Computed values

We ran transition-state theory with Eckart tunneling on ωB97M-V//ωB97X-D3(BJ) on gas-phase ligand exchange between SiH3N(CH3)2 and Ga(CH3)3 to give SiH2(CH3)(N(CH3)2) and GaH(CH3)2 (remark: not checked against measurements) and found that its log₁₀ reaction probability per collision (100 °C, high-pressure limit) is -17.9, its log₁₀ reaction probability per collision (200 °C, high-pressure limit) is -15.5, its log₁₀ reaction probability per collision (300 °C, high-pressure limit) is -13.9 and its log₁₀ reaction probability per collision (400 °C, high-pressure limit) is -12.8.

We ran transition-state theory with Eckart tunneling on ωB97M-V//ωB97X-D3(BJ) on the gas-phase ligand exchange via proton transfer AlH(CH3)2 + HN(CH3)2 → Al(N(CH3)2)(CH3)2 + H2 (remark: this method missed its lab check on rates) and found that its log₁₀ reaction probability per collision (100 °C, high-pressure limit) is -5.5, its log₁₀ reaction probability per collision (200 °C, high-pressure limit) is -5.5, its log₁₀ reaction probability per collision (300 °C, high-pressure limit) is -5.5 and its log₁₀ reaction probability per collision (400 °C, high-pressure limit) is -5.4.